{"compound": "AlVO₃", "space_group": "P2₁/m", "method": "r2SCAN+U", "atomic volume [Å³ per atom]": 10.8}
{"compound": "Sc₄RuGa₃", "space_group": "P4/mmm", "method": "r2SCAN meta-GGA", "atomic volume [Å³ per atom]": 18.1}
{"compound": "Sr₂PoO₄", "space_group": "Pbam", "method": "r2SCAN meta-GGA", "atomic volume [Å³ per atom]": 16.3}
{"compound": "Ba₄Fe₃O₁₀", "space_group": "Cmce", "method": "r2SCAN+U", "atomic volume [Å³ per atom]": 14.2}
{"compound": "RbHf2Se4", "space_group": "C2/m", "method": "r2SCAN+rVV10", "atomic volume [Å³ per atom]": 29.3}
{"compound": "YAgSn", "space_group": "P63mc", "method": "r2SCAN meta-GGA", "atomic volume [Å³ per atom]": 23.8}
{"compound": "MnPd8Al2", "space_group": "Immm", "method": "r2SCAN meta-GGA", "atomic volume [Å³ per atom]": 15.0}
{"compound": "Y₆VBi₂", "space_group": "P-62m", "method": "r2SCAN+rVV10", "atomic volume [Å³ per atom]": 29.1}
{"compound": "SrCrCuAs₂", "space_group": "I-4m2", "method": "r2SCAN meta-GGA", "atomic volume [Å³ per atom]": 20.5}
{"compound": "CaY6Te8", "space_group": "Fm-3m", "method": "r2SCAN+rVV10", "atomic volume [Å³ per atom]": 30.7}
{"compound": "ScFeNiP₂", "space_group": "I-4m2", "method": "r2SCAN meta-GGA", "atomic volume [Å³ per atom]": 13.0}
{"compound": "C₃₂H₂₂F₁₀N₂O₆", "space_group": "P-1", "method": "r2SCAN+rVV10", "atomic volume [Å³ per atom]": 9.8}
{"compound": "Au₅Al", "space_group": "C2/m", "method": "r2SCAN meta-GGA", "atomic volume [Å³ per atom]": 17.1}
{"compound": "Ba₃Ga₂Ge₂", "space_group": "C2/m", "method": "r2SCAN meta-GGA", "atomic volume [Å³ per atom]": 31.5}
{"compound": "TiOsSi", "space_group": "Ima2", "method": "r2SCAN meta-GGA", "atomic volume [Å³ per atom]": 14.2}
{"compound": "Ca₅Ga", "space_group": "P4/mmm", "method": "r2SCAN meta-GGA", "atomic volume [Å³ per atom]": 36.4}